DFT results

Compound & Symmetry & System & Method & Result \\
\hline
cubic spinel ZnGa$_2$O$_4$ & - & - & AMSET without the carriers' screening of phonons (r2SCAN's bands fitted to HSE06's, with spin-orbit coupling) & AMSET-calculated electron mobility μ$_e$ at 900 K 20 cm²/(V s); maximum n-type power factor at 900 K (AMSET) 2.7 μW/(cm K²); n-type Seebeck coefficient S (10¹⁹ cm⁻³, 900 K, AMSET) -257 μV/K; maximum n-type thermoelectric figure of merit at 900 K for an assumed κ$_L$ 0.20; μ$_e$ (AMSET, 900 K, second-best axis) 20 cm²/(V s); polar optical phonon scattering rate of electrons in the pure crystal at 900 K 292.4 per ps \\
Be4Te3Se & P-4m2 & - & AMSET without the carriers' screening of phonons (r2SCAN's bands fitted to HSE06's, with spin-orbit coupling) & AMSET-calculated electron mobility μ$_e$ at 900 K 45 cm²/(V s); maximum n-type power factor at 900 K (AMSET) 27.5 μW/(cm K²); n-type Seebeck coefficient S (10¹⁹ cm⁻³, 900 K, AMSET) -407 μV/K; maximum n-type thermoelectric figure of merit at 900 K for an assumed κ$_L$ 1.11; μ$_e$ (AMSET, 900 K, second-best axis) 55 cm²/(V s); polar optical phonon scattering rate of electrons in the pure crystal at 900 K 77.5 per ps \\
Y3GaS6 & Cmc21 & - & AMSET without the carriers' screening of phonons (r2SCAN's bands fitted to HSE06's, with spin-orbit coupling) & AMSET-calculated electron mobility μ$_e$ at 900 K 4 cm²/(V s); maximum n-type power factor at 900 K (AMSET) 7.0 μW/(cm K²); n-type Seebeck coefficient S (10¹⁹ cm⁻³, 900 K, AMSET) -504 μV/K; maximum n-type thermoelectric figure of merit at 900 K for an assumed κ$_L$ 0.52; μ$_e$ (AMSET, 900 K, second-best axis) 3 cm²/(V s); polar optical phonon scattering rate of electrons in the pure crystal at 900 K 456.7 per ps \\
CaSnCl4 & C2/m & - & AMSET without the carriers' screening of phonons (r2SCAN's bands fitted to HSE06's, with spin-orbit coupling) & AMSET-calculated electron mobility μ$_e$ at 900 K 1 cm²/(V s); maximum n-type power factor at 900 K (AMSET) 1.2 μW/(cm K²); n-type Seebeck coefficient S (10¹⁹ cm⁻³, 900 K, AMSET) -491 μV/K; maximum n-type thermoelectric figure of merit at 900 K for an assumed κ$_L$ 0.10; μ$_e$ (AMSET, 900 K, second-best axis) 0.0 cm²/(V s); polar optical phonon scattering rate of electrons in the pure crystal at 900 K 2003.5 per ps \\
ZnBeSe$_2$ (zinc beryllium selenide) & No. 122 & - & AMSET without the carriers' screening of phonons (r2SCAN's bands fitted to HSE06's, with spin-orbit coupling) & AMSET-calculated electron mobility μ$_e$ at 900 K 26 cm²/(V s); maximum n-type power factor at 900 K (AMSET) 21.9 μW/(cm K²); n-type Seebeck coefficient S (10¹⁹ cm⁻³, 900 K, AMSET) -397 μV/K; maximum n-type thermoelectric figure of merit at 900 K for an assumed κ$_L$ 0.87; μ$_e$ (AMSET, 900 K, second-best axis) 30 cm²/(V s); polar optical phonon scattering rate of electrons in the pure crystal at 900 K 159.0 per ps \\
Ga2TeSe2 & I41md & temperature: 900, bands: hse06, carriers: electrons, doping: 19 & AMSET without the carriers' screening of phonons (r2SCAN's bands fitted to HSE06's, with spin-orbit coupling) & AMSET-calculated electron mobility μ$_e$ at 900 K 17 cm²/(V s); μ$_e$ (AMSET, 900 K, second-best axis) 17 cm²/(V s); relative contribution of polar optical phonons to electron scattering in the pure crystal at 900 K 96 %; polar optical phonon scattering rate of electrons in the pure crystal at 900 K 184.0 per ps; μ$_n$ from AMSET at 900 K and 10¹⁹ electrons/cm³ 15 cm²/(V s); electron conductivity σ$_n$ at 900 K (10¹⁹ electrons/cm³, AMSET) 25 S/cm \\
MgHg2Te3 & Cc & - & AMSET without the carriers' screening of phonons (r2SCAN's bands fitted to HSE06's, with spin-orbit coupling) & AMSET-calculated electron mobility μ$_e$ at 900 K 132 cm²/(V s); maximum n-type power factor at 900 K (AMSET) 3.8 μW/(cm K²); n-type Seebeck coefficient S (10¹⁹ cm⁻³, 900 K, AMSET) -151 μV/K; maximum n-type thermoelectric figure of merit at 900 K for an assumed κ$_L$ 0.28; μ$_e$ (AMSET, 900 K, second-best axis) 131 cm²/(V s); polar optical phonon scattering rate of electrons in the pure crystal at 900 K 114.3 per ps \\
HgZnS$_2$ (mercury zinc sulfide) & No. 160 & - & AMSET without the carriers' screening of phonons (r2SCAN's bands fitted to HSE06's, with spin-orbit coupling) & AMSET-calculated electron mobility μ$_e$ at 900 K 54 cm²/(V s); maximum n-type power factor at 900 K (AMSET) 3.8 μW/(cm K²); n-type Seebeck coefficient S (10¹⁹ cm⁻³, 900 K, AMSET) -207 μV/K; maximum n-type thermoelectric figure of merit at 900 K for an assumed κ$_L$ 0.27; μ$_e$ (AMSET, 900 K, second-best axis) 54 cm²/(V s); polar optical phonon scattering rate of electrons in the pure crystal at 900 K 178.3 per ps \\
Ba$_2$WO$_5$ (barium tungsten oxide) & No. 62 & - & AMSET without the carriers' screening of phonons (r2SCAN's bands fitted to HSE06's, with spin-orbit coupling) & AMSET-calculated electron mobility μ$_e$ at 900 K 1 cm²/(V s); maximum n-type power factor at 900 K (AMSET) 1.8 μW/(cm K²); n-type Seebeck coefficient S (10¹⁹ cm⁻³, 900 K, AMSET) -529 μV/K; maximum n-type thermoelectric figure of merit at 900 K for an assumed κ$_L$ 0.15; μ$_e$ (AMSET, 900 K, second-best axis) 0.0 cm²/(V s); polar optical phonon scattering rate of electrons in the pure crystal at 900 K 1554.8 per ps \\
AgGaSnSe$_4$ (silver gallium tin selenide) & No. 82 & - & AMSET without the carriers' screening of phonons (r2SCAN's bands fitted to HSE06's, with spin-orbit coupling) & AMSET-calculated electron mobility μ$_e$ at 900 K 67 cm²/(V s); maximum n-type power factor at 900 K (AMSET) 5.4 μW/(cm K²); n-type Seebeck coefficient S (10¹⁹ cm⁻³, 900 K, AMSET) -232 μV/K; maximum n-type thermoelectric figure of merit at 900 K for an assumed κ$_L$ 0.39; μ$_e$ (AMSET, 900 K, second-best axis) 76 cm²/(V s); polar optical phonon scattering rate of electrons in the pure crystal at 900 K 109.2 per ps \\
Ga$_3$O$_3$(AsO$_4$) & No. 160 & - & AMSET without the carriers' screening of phonons (r2SCAN's bands fitted to HSE06's, with spin-orbit coupling) & AMSET-calculated electron mobility μ$_e$ at 900 K 13 cm²/(V s); maximum n-type power factor at 900 K (AMSET) 2.3 μW/(cm K²); n-type Seebeck coefficient S (10¹⁹ cm⁻³, 900 K, AMSET) -274 μV/K; maximum n-type thermoelectric figure of merit at 900 K for an assumed κ$_L$ 0.17; μ$_e$ (AMSET, 900 K, second-best axis) 13 cm²/(V s); polar optical phonon scattering rate of electrons in the pure crystal at 900 K 385.1 per ps \\
Mg$_5$Te$_4$S & No. 119 & - & AMSET without the carriers' screening of phonons (r2SCAN's bands fitted to HSE06's, with spin-orbit coupling) & AMSET-calculated electron mobility μ$_e$ at 900 K 23 cm²/(V s); maximum n-type power factor at 900 K (AMSET) 2.5 μW/(cm K²); n-type Seebeck coefficient S (10¹⁹ cm⁻³, 900 K, AMSET) -261 μV/K; maximum n-type thermoelectric figure of merit at 900 K for an assumed κ$_L$ 0.20; μ$_e$ (AMSET, 900 K, second-best axis) 25 cm²/(V s); polar optical phonon scattering rate of electrons in the pure crystal at 900 K 213.4 per ps \\
LuCuO$_3$ (lutetium copper oxide) & No. 62 & - & AMSET without the carriers' screening of phonons (r2SCAN's bands fitted to HSE06's, with spin-orbit coupling) & AMSET-calculated electron mobility μ$_e$ at 900 K 3 cm²/(V s); maximum n-type power factor at 900 K (AMSET) 12.6 μW/(cm K²); n-type Seebeck coefficient S (10¹⁹ cm⁻³, 900 K, AMSET) -565 μV/K; maximum n-type thermoelectric figure of merit at 900 K for an assumed κ$_L$ 0.73; μ$_e$ (AMSET, 900 K, second-best axis) 2 cm²/(V s); polar optical phonon scattering rate of electrons in the pure crystal at 900 K 386.4 per ps \\
Na$_2$UTeO$_7$ & No. 40 & temperature: 900, carriers: electrons, doping: 19 & AMSET, without screening, in r2SCAN with spin-orbit coupling & AMSET-calculated electron mobility μ$_e$ at 900 K 0.0 cm²/(V s); n-type Seebeck coefficient S (10¹⁹ cm⁻³, 900 K, AMSET) -646 μV/K; maximum n-type power factor at 900 K (AMSET) 0.0 μW/(cm K²) \\
KCaBiCl6 & P21 & temperature: 900, bands: hse06, carriers: electrons, doping: 19 & AMSET without the carriers' screening of phonons (r2SCAN's bands fitted to HSE06's, with spin-orbit coupling) & AMSET-calculated electron mobility μ$_e$ at 900 K 0.0 cm²/(V s); μ$_e$ (AMSET, 900 K, second-best axis) 0.0 cm²/(V s); relative contribution of polar optical phonons to electron scattering in the pure crystal at 900 K 93 %; polar optical phonon scattering rate of electrons in the pure crystal at 900 K 2381.2 per ps; μ$_n$ from AMSET at 900 K and 10¹⁹ electrons/cm³ 0.0 cm²/(V s); electron conductivity σ$_n$ at 900 K (10¹⁹ electrons/cm³, AMSET) 0.00 S/cm \\
CaSc$_2$O$_4$ (calcium scandium oxide) & No. 62 & - & AMSET without the carriers' screening of phonons (r2SCAN's bands fitted to HSE06's, with spin-orbit coupling) & AMSET-calculated electron mobility μ$_e$ at 900 K 3 cm²/(V s); maximum n-type power factor at 900 K (AMSET) 2.2 μW/(cm K²); n-type Seebeck coefficient S (10¹⁹ cm⁻³, 900 K, AMSET) -409 μV/K; maximum n-type thermoelectric figure of merit at 900 K for an assumed κ$_L$ 0.17; μ$_e$ (AMSET, 900 K, second-best axis) 2 cm²/(V s); polar optical phonon scattering rate of electrons in the pure crystal at 900 K 642.7 per ps \\